First-principles data

According to r2SCAN+rVV10, a single molybdenum adatom at the B-type step edge, with its triangular microfacet, on palladium (111) (remark: the adatom is metastable, as it's lower once it enters or rearranges the surface; functionals disagree on its spin; the slab's magnetism may be an artefact) has an E_step − E_terrace (adatom at the lower step edge) of -1.419 eV.
At the RPBE level, an isolated Al adatom at the A step of stepped Ag(111) (square microfacet) (remark: the adatom is metastable, as it's lower once it enters or rearranges the surface) shows an E_step − E_terrace (adatom at the lower step edge) of -0.655 eV.
According to r2SCAN+rVV10, a single iron adatom at a close-packed step of Ni(100) has an E_step − E_terrace (adatom at the lower step edge) of -0.372 eV.
According to PBEsol, a single titanium adatom at the B-type step edge, with its triangular microfacet, on platinum (111) (remark: the adatom is metastable, as it's lower once it enters or rearranges the surface) has an E_step − E_terrace (adatom at the lower step edge) of -0.822 eV.
According to RPBE, a single titanium adatom at a close-packed step of Ir(100) has an E_step − E_terrace (adatom at the lower step edge) of -0.294 eV.
At the RPBE level, a single silver adatom at the B-type step edge, with its triangular microfacet, on hafnium (0001) shows an E_step − E_terrace (adatom at the lower step edge) of -0.158 eV.
According to PBEsol, a single silver adatom at the B-type step edge, with its triangular microfacet, on rhenium (0001) has an E_step − E_terrace (adatom at the lower step edge) of -0.410 eV.
According to r2SCAN+rVV10, a single platinum adatom at a close-packed step of Ta(110) (remark: the program warned about an electronic state; the slab's magnetism may be an artefact) has an E_step − E_terrace (adatom at the lower step edge) of -0.498 eV.
At the r2SCAN+rVV10 level, a single silver adatom at the B-type step edge, with its triangular microfacet, on osmium (0001) shows an E_step − E_terrace (adatom at the lower step edge) of -0.401 eV.
According to r2SCAN+rVV10, a single Al adatom at an A step (with a square microfacet), with In in every second site of its edge, of Al(111) (remark: the adatom is metastable, as it's lower once it enters or rearranges the surface; the added element's arrangement is assumed) has an E_step − E_terrace (adatom at the lower step edge) of -0.621 eV.
At the RPBE level, a single bismuth adatom at a close-packed step of Mo(110) shows an E_step − E_terrace (adatom at the lower step edge) of -0.346 eV.
At the RPBE level, an isolated Al adatom at the A step of stepped Co(0001) (square microfacet) shows an E_step − E_terrace (adatom at the lower step edge) of -0.740 eV.
At the r2SCAN+rVV10 level, an isolated Au adatom at the A step of stepped Ru(0001) (square microfacet) (remark: the slab's magnetism may be an artefact) shows an E_step − E_terrace (adatom at the lower step edge) of -0.836 eV.